DFT results

formula & system & theory & remark & result \\
\hline
α-cristobalite SiO2(101) with 4.9 single silanols per nm² & band of the antisymmetric C-H stretch of CH3 bonded to N (the lower in wavenumber of 2 such; 4 modes per cell) at the reacting site after the step O-SiMe3* + SiH(NMe2)3 → O-SiH(NMe2)2* + SiMe3(NMe2) (earlier: SiMe3(NMe2) binds at O-H and loses NMe2 as HNMe2), 1.6 nm² cell & rev-vdW-DF2 & the product may have lower forms & mean length of the stretching bonds 1.107 Å \\
β-Si$_{3}$N$_{4}$(0001) (OH: 6.0 nm⁻², NH: 6.0 nm⁻²) & band of the N-H stretch of hydrogen-bonded NH bonded to two Si (one mode per cell) at the reacting site before the step O-H* + Hf(NMe2)4 → O-Hf(NMe2)3* + HNMe2, 1.5 nm² supercell & r2SCAN+rVV10 & - & mean length of the stretching bonds 1.021 Å; Cartesian force constant between the bond's two atoms (along the bond) 38.4 eV/Å²; hydrogen-bond length from H to O 2.20 Å \\